First-principles data

DFT-PBEsol gives Ba4Tl3InP4 (Cm) a harmonic average of the effective mass of holes over crystal directions of 0.465 m₀, a VRH shear modulus G of 21.98 GPa, a Young's modulus (Voigt–Reuss–Hill average) of 55.45 GPa, a ν (Hill average) of 0.262 and a polycrystalline longitudinal elastic wave velocity vl of 3.288 km/s. MVS gives MgSnSeO₆ (P312, no. 149) (remark: doubtful) a harmonic average of the effective mass of holes over crystal directions of 3.730 m₀. SCAN+rVV10 predicts that TiAs2O6Br2 (P-3) (remark: doubtful) has a harmonic average of the effective mass of holes over crystal directions of 2.532 m₀. r²SCAN+SOC predicts that Tl₂Ga₃P₃S₃ (Pm, no. 6) has a harmonic average of the effective mass of holes over crystal directions of 1.038 m₀. DFT (LDA) predicts that InAl₃AsSb₃ (Pm, no. 6) (remark: doubtful: the gap is so narrow that the bands may be inverted) has a harmonic average of the effective mass of holes over crystal directions of 0.115 m₀. rVV10 predicts that RbPN₂ (Fd3̄m, no. 227) (remark: doubtful) has a harmonic average of the effective mass of holes over crystal directions of 0.745 m₀. DFT-r2SCAN predicts that Sc₂InAl₂N₅ (scandium indium aluminum nitride) (R3̄m, no. 166) has a harmonic average of the effective mass of holes over crystal directions of 0.630 m₀. DFT-PBEsol predicts that CsRbKP (cesium rubidium potassium phosphide) (F4̄3m, no. 216) has a harmonic average of the effective mass of holes over crystal directions of 0.836 m₀, a VRH shear modulus G of 7.44 GPa, a Young's modulus (Voigt–Reuss–Hill average) of 19.40 GPa, a C11 of 23.41 GPa and a C12 of 12.90 GPa. r²SCAN+rVV10 gives MgAg2SiS4 (I-4) a harmonic average of the effective mass of holes over crystal directions of 1.087 m₀. mBJ gives LiAgAl2S4 (I-4) a harmonic average of the effective mass of holes over crystal directions of 2.037 m₀. r²SCAN+rVV10 predicts that Na₂LaO₆I (R3̄, no. 148) has a harmonic average of the effective mass of holes over crystal directions of 1.999 m₀. DFT (LDA) predicts that Rb₂NaInF₆ (rubidium sodium indium fluoride) (I4/m, no. 87) (remark: doubtful) has a harmonic average of the effective mass of holes over crystal directions of 3.543 m₀. DFT-r2SCAN gives Zn₂ZrTiO₆ (zinc zirconium titanium oxide) (R3, no. 146) a harmonic average of the effective mass of holes over crystal directions of 2.618 m₀. DFT-PBEsol predicts that Sr₃Sn₂O₇ (strontium tin oxide) (Cmmm, no. 65) has a harmonic average of the effective mass of holes over crystal directions of 1.057 m₀. rev-vdW-DF2 gives Pb4CdSTe4 (R3m) a harmonic average of the effective mass of holes over crystal directions of 0.201 m₀. v2-sregTM predicts that Ga₅NP₃As (Imm2, no. 44) has a harmonic average of the effective mass of holes over crystal directions of 0.198 m₀. WC predicts that Ca₂Cd₂AsS₂Cl (Imm2, no. 44) (remark: doubtful) has a harmonic average of the effective mass of holes over crystal directions of 0.968 m₀. rSCAN predicts that ZnCdSn2P2As2 (C2) has a harmonic average of the effective mass of holes over crystal directions of 0.113 m₀. vdW-DF-C09 gives Na2BaSiSe4 (I-42m) a harmonic average of the effective mass of holes over crystal directions of 0.983 m₀. optB88-vdW predicts that Ca₂ZnTe₂S (Immm, no. 71) has a harmonic average of the effective mass of holes over crystal directions of 0.487 m₀. TM gives BaCaAuAs (barium calcium gold arsenide) (F4̄3m, no. 216) a harmonic average of the effective mass of holes over crystal directions of 0.265 m₀. DFT-r2SCAN gives Mg₂HgZnSe₄ (magnesium mercury zinc selenide) (R3m, no. 160) a harmonic average of the effective mass of holes over crystal directions of 0.331 m₀. DFT-r2SCAN gives Hg₂Mg₄S₃Se₃ (P3m1, no. 156) a harmonic average of the effective mass of holes over crystal directions of 0.413 m₀. DFT-r2SCAN gives Na₂TaNb₅O₁₆ (sodium tantalum niobium oxide) (P1, no. 1) (remark: doubtful) a harmonic average of the effective mass of holes over crystal directions of 2.248 m₀.